the silicon nitride wet-etch step in which water, aided by NH3, cleaves the Si-N bond of the model cluster Si(NH2)3-NHSiH3 in aqueous solution (3 further explicit waters, etchant at 1 mol/L, associative path) was studied in r²SCAN-D4/SMD//B3LYP-D4 (remark: this method missed its lab check), where its Gibbs free energy of association of the separated reactants into the reactant complex at 25 °C equals 11.4 kJ/mol, its Gibbs free energy of the intermediate (adduct) relative to the separated reactants at 25 °C equals 49.2 kJ/mol, its relative Gibbs energy of TS2 (Si-N cleavage and H transfer, 25 °C, separated reactants = 0) equals 50.4 kJ/mol and its Gibbs energy ΔG of the post-reactive complex relative to the reactants at infinite separation (25 °C) equals -45.3 kJ/mol.
Within ωB97M-V/C-PCM//B3LYP-D4, the bond-cleaving attack of HF, accompanied by HCl, on the Si–N bond of the Si3N4 cluster model Si(OH)3-NH2 in water (3 further explicit waters, etchant at 1 mol/L, its parts already together, associative path) (remark: this method missed its lab check) is found to have a Gibbs free energy of association of the separated reactants into the reactant complex at 25 °C of -36.5 kJ/mol, a ΔG at 25 °C from the separated reactants to the first transition state (Si–F bond formation with hydrogen transfer) of -21.0 kJ/mol, a Gibbs free energy of the intermediate (adduct) relative to the separated reactants at 25 °C of -56.0 kJ/mol, a Gibbs free energy of TS2 (Si–N bond cleavage) relative to the separated reactants at 25 °C of -46.3 kJ/mol and a Gibbs energy ΔG of the post-reactive complex relative to the reactants at infinite separation (25 °C) of -126.0 kJ/mol.
the aqueous cleavage of the Si-N bond of Si(NH2)3-NHSiH3 (a cluster model of silicon nitride) by water (helped by NH4⁺) (3 further explicit waters, etchant at 1 mol/L, associative path) was studied in ωB97M-V/C-PCM//B3LYP-D4 (remark: this method missed its lab check), where its Gibbs free energy of association of the separated reactants into the reactant complex at 25 °C equals 19.8 kJ/mol, its ΔG at 25 °C from the separated reactants to the first transition state (Si–O bond formation with hydrogen transfer) equals 47.6 kJ/mol, its ΔG of the first intermediate (adduct) vs. separated reactants at 25 °C equals 1.3 kJ/mol, its Gibbs free energy of the second transition state (H transfer) relative to the separated reactants at 25 °C equals 17.0 kJ/mol, its relative free energy at 25 °C of the adduct formed as the second intermediate, with the sum of the isolated reactants set to zero equals -15.6 kJ/mol and its ΔG(INT3, adduct) vs. separated reactants at 25 °C equals -0.8 kJ/mol.
the aqueous cleavage of the Si-C bond of SiF3-CH3 (a cluster model of a low-k organosilicate) by HF (6 further explicit waters, etchant at 1 mol/L, associative path) was studied in ωB97M-V/SMD//B3LYP-D4 (remark: this method missed its lab check), where its Gibbs free energy of association of the separated reactants into the reactant complex at 25 °C equals 30.3 kJ/mol, its ΔG at 25 °C from the separated reactants to the first transition state (Si–F bond formation with hydrogen transfer) equals 43.3 kJ/mol, its ΔG of the first intermediate (adduct) vs. separated reactants at 25 °C equals 11.7 kJ/mol, its G_rel(TS2) at 25 °C (Si–O bond making, isolated reactants = 0) equals 52.9 kJ/mol, its relative free energy at 25 °C of the adduct formed as the second intermediate, with the sum of the isolated reactants set to zero equals 38.9 kJ/mol and its Gibbs energy of the third transition state relative to the separated reactants (Si-C breaks and H transfer, 25 °C) equals 140.1 kJ/mol.
Within PBE0-D3(BJ)/SMD//B3LYP-D4, the aqueous cleavage of the Si-N bond of Si(NH2)3-NHSiH3 (a cluster model of silicon nitride) by NH2O⁻ (3 further explicit waters, etchant at 1 mol/L, associative path) (remark: this method missed its lab check) is found to have a Gibbs free energy of association of the separated reactants into the reactant complex at 25 °C of 11.4 kJ/mol, a ΔG‡(TS1) vs. separated reactants (Si–O formation, 25 °C) of 48.5 kJ/mol, a ΔG of the first intermediate (adduct) vs. separated reactants at 25 °C of 29.3 kJ/mol, a Gibbs free energy of the second transition state (H transfer) relative to the separated reactants at 25 °C of 56.4 kJ/mol, a relative free energy at 25 °C of the adduct formed as the second intermediate, with the sum of the isolated reactants set to zero of 61.2 kJ/mol and a Gibbs energy ΔG of the post-reactive complex relative to the reactants at infinite separation (25 °C) of 7.0 kJ/mol.
Within LC-ωPBE-D3(BJ)/SMD//B3LYP-D4, hydrolytic Si–O bond scission of Si(CH3)3-OSi(CH3)3 by H3O⁺ in aqueous acid (3 further explicit waters, etchant at 1 mol/L, direct path with no adduct) (remark: this method missed its lab check; probably too high, as the hydronium must stay beside the bond) is found to have a Gibbs free energy of association of the separated reactants into the reactant complex at 25 °C of 28.4 kJ/mol and a Gibbs energy ΔG of the post-reactive complex relative to the reactants at infinite separation (25 °C) of 45.8 kJ/mol.
Within LC-ωPBE-D3(BJ)/SMD//B3LYP-D4, the aqueous cleavage of the Ge-O bond of GeCl2(OH)-OGeH3 (a cluster model of GeO2) by HF2⁻ (3 further explicit waters, etchant at 1 mol/L, associative path) (remark: this method missed its lab check) is found to have a Gibbs free energy of association of the separated reactants into the reactant complex at 25 °C of 21.8 kJ/mol, a ΔG‡(TS1) vs. separated reactants (Ge–F formation, 25 °C) of 41.2 kJ/mol, a ΔG of the first intermediate (adduct) vs. separated reactants at 25 °C of 5.7 kJ/mol, a G_rel of TS2 (Ge–F forming, 3 × H transfer, 25 °C, zero at isolated reactants) of 37.3 kJ/mol, a relative free energy at 25 °C of the adduct formed as the second intermediate, with the sum of the isolated reactants set to zero of -0.2 kJ/mol and a TS3 free energy vs. free reactants (Ge-O bond rupture, 25 °C) of 26.5 kJ/mol.
the Ge–H oxidation reaction between the germanium model cluster GeH(GeH3)2-H and H2O2 in water (4 further explicit waters, etchant at 1 mol/L, one-step oxidation) was studied in PBE0-D3(BJ)/SMD//B3LYP-D4 (remark: this method missed its lab check), where its Gibbs free energy of association of the separated reactants into the reactant complex at 25 °C equals 24.4 kJ/mol, its free energy barrier from the separated reactants at 25 °C for forming Ge–O and H–O bonds and breaking Ge–H and O–O bonds with transfer of 3 H equals 124.7 kJ/mol and its Gibbs energy ΔG of the post-reactive complex relative to the reactants at infinite separation (25 °C) equals -336.2 kJ/mol.